HZO (HfZrO4) [Pc], Au_Hf, polar orthorhombic phase, Hf and Zr in alternate (001) planes, charge -3, atom: O with 1 Au at 2.02 Å, 2 Zr at 2.05 to 2.50 Å, 1 Hf at 2.19 Å and 2 O at 2.44 to 2.48 Å, 2.0 Å from the defect by PBEsol ΔSCF on r2SCAN geometries (remark: such values missed their lab check) => O 1s BE shift referenced to the same crystallographic site in the pristine host -0.13 eV, O 1s binding energy minus its site-averaged value in the defect-free lattice -0.36 eV
a-HfO2/a-InGa3Zn2O8 stack, O atom (bonded to 1 Ga at 1.85 Å, 1 Zn at 2.04 Å and 1 In at 2.05 Å; 2.5 Å from the defect's centre; 2.7 Å into the amorphous InGa3Zn2O8 from the interface) at an O vacancy (charge +2; 4.1 Å into the amorphous InGa3Zn2O8 from the interface) in a stack by PBEsol ΔSCF on HSE06 geometries (remark: atoms' shifts narrowly missed their lab check; one small model of the interface; includes a wider rearrangement of the stack; atoms move off their sites) => O 1s chemical shift from the average binding energy in the bulk-like region of the amorphous InGa3Zn2O8 in the absence of the defect 0.47 eV, initial-state contribution to the O 1s core-level shift relative to the mean line position inside defect-free amorphous InGa3Zn2O8 0.63 eV, ΔBE(O 1s), final-state component, w.r.t. avg. BE inside defect-free a-InGa3Zn2O8 -0.16 eV
a-HfO2/a-Al2O3 stack, O atom (bonded to 2 Al at 1.73 to 2.11 Å and 1 Hf at 2.00 Å; 3.4 Å from the defect's centre; 0.5 Å into the amorphous Al2O3 from the interface) at interstitial H (charge +1; 1.9 Å into the amorphous Al2O3 from the interface) in a stack by r2SCAN ΔSCF on HSE06 geometries (remark: atoms' shifts narrowly missed their lab check; one small model of the interface; the band offset between the layers probably has the wrong sign) => O 1s chemical shift from the average binding energy in the bulk-like region of the amorphous HfO2 in the absence of the defect 1.10 eV
atomistic model 2 of SiO2 on the (001) surface of silicon, O atom (bonded to 2 Si at 1.61 to 1.65 Å with an angle of 149°; 3.4 Å from the defect's centre; 0.6 Å into the amorphous SiO2 from the interface) at a Si dangling bond (backed by three Si, a centre of the Pb family) (charge -1; 0.9 Å into the Si from the interface) in a stack by PBEsol ΔSCF on HSE06 geometries (remark: atoms' shifts narrowly missed their lab check; one small model of the interface) => O 1s chemical shift from the average binding energy in the bulk-like region of the amorphous SiO2 in the absence of the defect -1.60 eV, initial-state contribution to the O 1s core-level shift relative to the mean line position inside defect-free amorphous SiO2 -0.48 eV, ΔBE(O 1s), final-state component, w.r.t. avg. BE inside defect-free a-SiO2 -1.12 eV
quartz (silica) [P3_221], C_Si–Ge_Si, charge 0, atom: O with 1 C at 1.41 Å and 1 Ge at 1.77 Å, 1.4 Å from the defect by HSE06 ΔSCF on r2SCAN geometries (remark: such values missed their lab check) => change in oxygen 1s binding energy from its perfect-crystal value 0.28 eV
a-HfO2/a-SiO2 stack, O atom (bonded to 1 Si at 1.62 Å and 2 Hf at 2.13 to 2.32 Å; 2.4 Å from the defect's centre; 1.0 Å into the amorphous HfO2 from the interface) at an O vacancy (charge 0; 2.7 Å into the amorphous HfO2 from the interface) in a stack by HSE06 ΔSCF (remark: atoms' shifts narrowly missed their lab check; one small model of the interface) => O 1s chemical shift from the average binding energy in the bulk-like region of the amorphous HfO2 in the absence of the defect 0.78 eV
a-InGaZnO (In:Ga:Zn = 3:1:2), O atom (neighbours Zn at 1.97 Å (which has 5 O), In at 2.10 Å (5 O), In at 2.18 Å (5 O), In at 2.27 Å (5 O); 2.55 Å from the defect) at an O vacancy holding one H (charge +1; as H on metal; the missing O was bonded to 4 In; nearest metals In at 2.1 Å, In at 2.3 Å, In at 2.3 Å, In at 2.5 Å and Ga at 3.5 Å) by r2SCAN ΔSCF (remark: not checked against measurements; a learned potential made the glass; without the cell's charged background, about 0.2 eV higher per unit of positive charge) => XPS chemical shift ΔEb of the O 1s level relative to its mean in the defect-free film 0.14 eV
low-density a-InGaZnO4 (ρ = 4.75 g/cm³), O atom (neighbours Ga at 1.87 Å (which has 4 O), In at 2.15 Å (5 O), In at 2.26 Å (5 O), In at 2.27 Å (5 O); 2.49 Å from the defect) at interstitial H (charge -1; as H on metal; nearest metals In at 1.9 Å, In at 2.1 Å, In at 2.8 Å, In at 2.8 Å and Zn at 2.9 Å) by LAK ΔSCF on r2SCAN geometries (remark: not checked against measurements; a learned potential made the glass; the structure isn't a minimum in HSE06; usually not the lowest form at this charge; without the cell's charged background, about 0.2 eV higher per unit of positive charge) => XPS chemical shift ΔEb of the O 1s level relative to its mean in the defect-free film 0.00 eV
a-InGaZnO (In:Ga:Zn = 2:2:1), O atom (of a hydroxyl; neighbours Zn at 2.02 Å (which has 4 O), Ga at 2.03 Å (5 O), In at 2.30 Å (6 O); H at 0.971 Å; 0.97 Å from the defect) at interstitial H (charge +1; as a hydroxyl; nearest metals Ga at 2.4 Å, In at 2.5 Å, Ga at 2.5 Å, Zn at 2.6 Å and Ga at 2.9 Å) by r2SCAN ΔSCF (remark: a learned potential made the glass; without the cell's charged background, about 0.2 eV higher per unit of positive charge) => XPS chemical shift ΔEb of the O 1s level relative to its mean in the defect-free film 1.84 eV
amorphous In-Ga-O with In:Ga = 3:1, O atom (neighbours In at 2.09 Å (which has 5 O), In at 2.11 Å (6 O), In at 2.20 Å (6 O); 2.98 Å from the defect) at an O vacancy holding one H (charge -1; as H on metal; the missing O was bonded to 3 In and 1 Ga; nearest metals In at 2.1 Å, Ga at 2.2 Å, In at 2.5 Å, In at 2.7 Å and In at 3.7 Å) by LAK ΔSCF on r2SCAN geometries (remark: not checked against measurements; a learned potential made the glass; it may ionize in a larger cell; metals trap two of the electrons, and in HSE06 such forms are almost never as stable as charge +1; without the cell's charged background, about 0.2 eV higher per unit of positive charge) => XPS chemical shift ΔEb of the O 1s level relative to its mean in the defect-free film -0.90 eV
a-InGaZnO (In:Ga:Zn = 1:1:2), O atom (neighbours Zn at 1.90 Å (which has 4 O), Zn at 1.92 Å (4 O), Zn at 1.97 Å (4 O), Zn at 2.05 Å (4 O)), defect-free, quenched sample 5 by r2SCAN ΔSCF (remark: not checked against measurements; a learned potential made the glass) => XPS chemical shift ΔEb of the O 1s level relative to its mean in the defect-free film -0.02 eV
a-InGaZnO (In:Ga:Zn = 2:1:1), O atom (neighbours Zn at 1.87 Å (which has 4 O), Ga at 1.95 Å (5 O), Zn at 2.07 Å (4 O), In at 2.28 Å (5 O); 2.17 Å from the defect) at an O vacancy (charge +2; the missing O was bonded to 1 In, 1 Ga and 2 Zn; nearest metals Zn at 1.9 Å, Ga at 2.0 Å, In at 2.0 Å, Zn at 2.7 Å and Zn at 3.7 Å) by HSE06 ΔSCF on r2SCAN geometries (remark: not checked against measurements; a learned potential made the glass; includes a lasting rearrangement of the glass; without the cell's charged background, about 0.2 eV higher per unit of positive charge) => XPS chemical shift ΔEb of the O 1s level relative to its mean in the defect-free film 0.32 eV